Computed values

With DFT-r2SCAN, we obtain for an O atom (bonded to 2 In, 1 Ga and 1 Zn; 3.13 Å from the defect) at an O vacancy (charge 0; the missing O was bonded to 2 In and 1 Ga; nearest metals Ga at 1.6 Å, In at 1.8 Å, In at 2.4 Å, Ga at 3.3 Å and Zn at 3.4 Å) in amorphous InGaZnO4 (cooled at 3 K/ps) (remark: such values missed their lab check; a learned potential made the glass) a C_Q (e²qQ/h) of ¹⁷O of 2.14 MHz and a η (EFG) of 0.10. Calculations on Lu-doped InGaZnO₄ (R3m, 25% of Zn sites substituted, 3.1×10²¹ cm⁻³) (crystal with Ga and Zn in separate layers, periodic array of neutral dopants, at the undoped r2SCAN lattice, no spin-orbit coupling) with HSE06 on r2SCAN geometries (remark: not checked against measurements) yield a Fermi level position above the conduction band edge of the undoped host in the rigid-band approximation (RBA) at the same electron count of 2.006 eV and a Fermi-level density of states N(EF) for the same number of electrons in rigid host bands of 3.2e+21 per eV per cm³. Calculations on vapor-phase Sr(O₂CH) splitting into one strontium atom and O₂CH with PBE0-D3(BJ)//ωB97X-D3(BJ) (remark: not checked against measurements) yield a D_0 of 4.68 eV. With ωB97M-V//ωB97X-D3(BJ), we obtain for gaseous SbH(NH2) (name: amidohydridoantimony) (remark: not checked against measurements) an EA_ad of 1.04 eV. With r2SCAN on r2SCAN+rVV10 geometries, we obtain for a C atom (bonded to 3 H and O; one of 4 alike) of intact adsorbed Hf(OMe)4 on TiN(111), with a full layer of O in the places of the next N, and H on one O in three (coverage 1.08 per nm²) (remark: an idealized termination; the hole is probably overscreened in this small cell) a C Bader charge (core-hole state, incl. hole charge) of -0.67 e and an increase in the adsorbate's Bader electron population with the core hole (an overestimate of the charge transfer) of 0.57. Calculations on gaseous SiF2(dmp) (name: (3-dimethylaminopropyl)difluorosilicon) with ωB97M-V//ωB97X-D3(BJ) (remark: not checked against measurements) yield an adiabatic electron affinity including structural rearrangement of the anion of 1.42 eV. Calculations on Mo on Ga's site in zinc-blende GaSb (F-43m) with DD-RSH-CAM yield a shortest Mo–Sb separation, defect charge +1 of 2.65 Å, a displacement of Mo from the lattice site in charge state +1 of 0.17 Å, a shortest Mo–Sb separation, defect charge 0 of 2.66 Å, a displacement of Mo from the lattice site in charge state 0 of 0.06 Å, a shortest Mo–Sb separation, defect charge -1 of 2.67 Å and a displacement of Mo from the lattice site in charge state -1 of 0.03 Å. Calculations on the reaction Al-O + CH3OH → Al-OCH3 + H-O of one molecule with one Al-O bond in amorphous Al2O3 (at one 1.81 Å bond picked as typical, with the attacked Al bonded to 4 O, and the leaving O to 4 Al at angles of 105°, 106° and 109° to the bond) with transition-state theory on r2SCAN+rVV10 (remark: not checked against measurements; a learned potential made the glass; other bonds change too; may be several orders of magnitude too high; the search is unsure in glasses with a metal; includes the molecule's move from another atom, where it may react more easily; a higher saddle may lie on the way; no tunnelling or back reaction) yield a base-10 logarithm of the unimolecular rate constant in s⁻¹ for reaction of the pre-reactive complex at 25 °C of -10.4. With PBEsol on rescaled r2SCAN geometries, we obtain for a free-standing [110] NW (diameter 0.98 nm) of ruthenium aluminide (RuAl) (Pm3̄m) (24 atoms per repeat, as Al12Ru12) (remark: not checked against measurements) an excess energy with respect to bulk at 0 K of 0.967 eV atom⁻¹ and an effective surface energy γ_eff at 0 K (excess energy per nominal area) of 2.87 J/m². With DD-PBE0 on HSE06 geometries, we obtain for W on Hf's site in monoclinic HfO2 (P21/c) (charge +1, spin 1/2, about C1 symmetry, nucleus: Hf with 7 O at 2.04 to 2.23 Å, 3.42 Å from the atom with the most spin) an integrated spin magnetization in the atom's Voronoi volume of 0.006 electrons. Calculations on a Zn atom (bonded to 4 O; 3.95 Å from the defect) at interstitial H (charge -1; as H on metal; nearest metals Ga at 1.6 Å, Zn at 2.1 Å, Zn at 3.0 Å, In at 3.2 Å and Zn at 3.3 Å) in amorphous indium gallium zinc oxide with an atomic ratio of In:Ga:Zn = 1:1:2 with DFT-r2SCAN (remark: such values missed their lab check; a learned potential made the glass; usually not the lowest form at this charge; includes a lasting rearrangement of the glass) yield a ⁶⁷Zn quadrupolar coupling constant C_Q of -23.5 MHz and a η (EFG) of 0.80. With HSE06 ΔSCF on r2SCAN geometries, we obtain for V_N–C_N in boron nitride (BN) (F4̄3m) (charge 0, atom: N with 4 B at 1.55 to 1.58 Å, 2.6 Å from the defect) (remark: such values missed their lab check) a ΔBE(N 1s) vs. defect-free bulk of -0.32 eV. With rev-vdW-DF2, we obtain for the Sc(acac)3 crystal (molecular crystal, space group Pbca, 8 formula units per primitive cell, hypothetical packing copied from the V analogue) (remark: this method missed its lab check on differences between like compounds; this functional's sublimation energies depend on the pseudopotentials) a sublimation energy excluding zero-point and thermal contributions of 142.3 kJ/mol, a heat of sublimation at 298 K of 137.0 kJ/mol, an E(unrelaxed isolated molecule) − E(crystal per molecule) of 150.7 kJ/mol and a monomer relaxation energy E(optimized) − E(crystal geometry) of -8.4 kJ/mol. Calculations on H₂S on C-type (bixbyite) Y₂O₃(111) after fluorination to 3.1 bridging F per square nanometre (coverage 0.52 per nm², intact) with RPA@PBEsol//r2SCAN+rVV10 (remark: not checked against measurements; at best metastable, as a reacted form is lower in r2SCAN+rVV10) yield an adsorption energy, defined as E(adsorbate/surface) − E(surface) − E(free adsorbate) of -0.56 eV. Calculations on monoclinic (P21/c) Hf0.25Zr0.75O2 with Sc on 6.25% of the cation sites and compensating vacancies on 1.56% of the O sites (stress-free, one quasi-random Zr23Hf7Sc2O63 cell) with DFT-PBEsol (remark: not checked against measurements) yield a mean high-frequency relative permittivity of 5.17. With DFT-HSE06, we obtain for an In_Al center in aluminum arsenide (AlAs) (with the pure elements as reservoirs) (remark: not checked against measurements) a formation energy (EF = Eg/2) of 0.66 eV, a favoured charge state with the Fermi energy at the middle of the band gap of 0.00 e and a ΔEf(q = 0) with the Fermi energy at the VBM of 0.66 eV. Calculations on an O atom (of a hydroxyl; neighbours In at 2.16 Å (which has 6 O), In at 2.31 Å (6 O); H at 0.969 Å; 0.97 Å from the defect) at interstitial H (charge +1; as a hydroxyl; nearest metals In at 2.6 Å, In at 2.7 Å, Zn at 2.7 Å, Zn at 2.8 Å and Zn at 3.0 Å) in amorphous In-Ga-Zn oxide (In:Ga:Zn = 2:1:2) with DFT-r2SCAN (remark: not checked against measurements; a learned potential made the glass; without the cell's charged background, about 0.2 eV higher per unit of positive charge; with the core hole its sign may differ) yield an initial-state chemical shift of the O 1s binding energy from its mean in the defect-free film of 0.66 eV and an initial-state contribution to the O 1s binding energy shift, referenced to the same atom with no defect present of 1.29 eV. Calculations on a free pair of neutral yttrium and lead atoms (lowest electronic state found, head-on collision, by centre-of-mass energy) with scalar-relativistic CCSD(T) (remark: not checked against measurements) yield a r_min(E = 300 eV) of 0.992 Å, a r_min(E = 1000 eV) of 0.738 Å and a r_min(E = 3000 eV) of 0.535 Å. With scalar-relativistic PBE0, we obtain for a free pair of neutral chlorine and bismuth atoms (lowest electronic state found, relative to the separate atoms) (remark: not checked against measurements; lacks spin-orbit coupling, which matters here) an interaction potential at an internuclear distance of 1.6 Å of 13.78 eV, an interaction potential at an internuclear distance of 1.8 Å of 3.663 eV, an interaction potential at an internuclear distance of 2 Å of -0.836 eV and an interaction potential at an internuclear distance of 2.2 Å of -2.609 eV. Calculations on an adlayer of CH on Si-terminated NbSi2(10-12) (1.53 nm² cell) with r2SCAN+rVV10//rev-vdW-DF2 (remark: not checked against measurements) yield an average formation energy per adsorbed species at 0.7 per square nanometre, relative to CH₄ and H₂ in the gas phase of 0.79 eV, an average formation energy per adsorbed species at 2.0 per square nanometre, relative to CH₄ and H₂ in the gas phase of 0.81 eV, an average formation energy per adsorbed species at 3.9 per square nanometre, relative to CH₄ and H₂ in the gas phase of 1.06 eV and an average formation energy per adsorbed species at 5.9 per square nanometre, relative to CH₄ and H₂ in the gas phase of 1.16 eV. With DFT-r2SCAN, we obtain for interstitial Pt in ZrO2 (Pca21) (remark: the spin is unsure; a lower state may be missing; the guest may have taken a host atom's site) an unpaired-electron count n_unp at a net charge of -2 of 0.0. Calculations on substitutional Nb at the Al site 2.5 Å below the Al/Sc-terminated Al₃Sc(111) surface with rev-vdW-DF2 (remark: this method missed its lab check on pure metals) yield a reaction energy ΔE for host + Nb(s) → Nb-substituted host + Al(s) of 1.05 eV and an impurity segregation energy, E(this site) − E(same site type 4.9 Å deep) of -0.13 eV. Calculations on pseudomorphic gold on palladium (100) (1 monolayer) with r2SCAN+rVV10 (remark: the program warned about an electronic state; the slab's magnetism may be an artefact) yield a workfunction of 5.34 eV, a shortest distance between the first layer and substrate Pd atoms of 2.84 Å, a Bader charge q per atom, first atomic layer of -0.07 e, an unsigned Hirshfeld spin moment per atom in the outermost layer of 0.00 μB and a first moment of the top layer's d-projected DOS relative to EF of -3.38 eV. With DD-r2SCAN, we obtain for Hᵢ–N_O in magnesium oxide (MgO) (in its lowest form at each charge) (remark: the pair may not be bound; not checked against measurements) a minimum principal component of the elastic dipole tensor, charge state -2, Fermi level at the valence band maximum (positive for expansion) of 17.5 eV, an elastic dipole P_mid (intermediate eigenvalue, positive for outward expansion of the crystal), charge -2, EF = VBM of 19.7 eV and a highest principal component of the elastic dipole tensor, P_max (charge state -2, Fermi level at the valence band maximum, positive for expansion of the host) of 20.9 eV.